Calculated properties

Compound; Symmetry; Functional; Remark; Energy of mixing from Rh2CuAl3 and Pt2CuAl3 in the P4/mmm structure [meV/atom]
Al6 Cu2 Pt1 Rh3; I4mm, tetragonal; r2SCAN+SOC; doubtful: the cell and its end members may not have kept one structure; 3.710